Computed values

orthorhombic BeMg$_2$O$_3$ (Imm2) by r²SCAN+rVV10 -> electron band mass 0.39 mₑ
tetragonal SrMgBiH (P4/nmm) by hybrid DFT (HSE06) -> electron band mass 0.32 mₑ
InBi3Sb4O12 (P1) by DFT-PBEsol -> electron band mass 0.68 mₑ
CdSnO3 (R3c) by SCAN -> electron band mass 0.18 mₑ
monoclinic Pt$_2$Si$_2$S$_3$O$_3$ (Cm) by rVV10 -> electron band mass 0.80 mₑ
CdInAlTe4 (I-4) by SCAN -> electron band mass 0.15 mₑ
hexagonal Sr$_3$BAsO$_3$ (P6$_3$/mmc) by DFT (r2SCAN) -> electron band mass 0.28 mₑ
monoclinic HgZn$_2$CdSSe$_3$ (Cm) by DFT-PBEsol -> electron band mass 0.05 mₑ
tetragonal AgCuZnTiSe$_4$ (I$\bar{4}$) by DFT (r2SCAN) -> electron band mass 0.80 mₑ
trigonal ordered SiSe$_{0.5}$S$_{1.5}$ (P$\bar{3}$m1) by DFT (LDA) -> electron band mass 0.36 mₑ
CsVOCl4 (C2) by DFT-PBEsol (remark: doubtful) -> electron band mass 2.76 mₑ
K4CdBi2 (R-3m) by DFT-PBEsol -> electron band mass 0.17 mₑ
trigonal PbB$_2$O$_3$F$_2$ (P31m) by optB86b-vdW -> electron band mass 0.99 mₑ
trigonal Ca$_2$SCl$_2$ (P$\bar{3}$m1) by DFT (LDA) -> electron band mass 0.60 mₑ
rhombohedral Li$_4$CaP$_2$ (R$\bar{3}$m) by DFT-PBEsol -> electron band mass 0.42 mₑ
rhombohedral Sn$_2$Bi$_2$STe$_4$ (R3m) by r²SCAN+rVV10 (remark: doubtful) -> electron band mass 0.23 mₑ
Rb2LuScS4 (P2/m) by r²SCAN+D3(BJ)-ATM (remark: doubtful) -> electron band mass 0.64 mₑ
tetragonal MgBeGe$_2$As$_4$ (I$\bar{4}$) by DFT-PBEsol -> electron band mass 0.19 mₑ
orthorhombic MgPtO$_3$ (Cmcm) by DFT (r2SCAN) (remark: doubtful) -> electron band mass 1.24 mₑ
tetragonal Li$_2$AgPS$_4$ (I$\bar{4}$2m) by optB88-vdW -> electron band mass 0.30 mₑ
Ga2AlP2As (P3m1) by DFT (r2SCAN) -> electron band mass 0.37 mₑ
orthorhombic Ca$_8$N$_2$Sb$_2$TeSe (Amm2) by DFT (r2SCAN) -> electron band mass 0.33 mₑ
MgPb2SnTe4 (P2/m) by hybrid DFT (HSE06) (remark: doubtful) -> electron band mass 0.22 mₑ
monoclinic GaAlS$_3$ (Cc) by DFT-PBEsol -> electron band mass 0.29 mₑ
CdGa4P4Se (R3m) by hybrid DFT (HSE06) -> electron band mass 0.14 mₑ
Be3HgS4 (P-43m) by TASK -> electron band mass 0.24 mₑ
hexagonal NaAlO$_2$ (P6$_3$/mmc), fixed AgAlO$_2$ cell by DFT (LDA) -> electron band mass 0.36 mₑ
tetragonal Be$_2$ZnHgSe$_4$ (I$\bar{4}$) by DFT-PBEsol -> electron band mass 0.16 mₑ
cubic LiTiPdAl (F$\bar{4}$3m) by DFT (r2SCAN) -> electron band mass 2.11 mₑ
orthorhombic SrYAuSe$_3$ (Cmcm) by HISS (remark: doubtful) -> electron band mass 0.77 mₑ
orthorhombic PtSiS (Pca2$_1$) by DFT (r2SCAN) -> electron band mass 0.27 mₑ
KMg2Cd2P3 (R-3m) by HISS -> electron band mass 0.34 mₑ